Computed values

compound, space group, theory, electronic DOS in a window of about ±0.4 eV centered on the Fermi energy [states/eV per atom]
Ni₃YSi₂, "P6₃/mmc, no. 194", TPSS, 0.594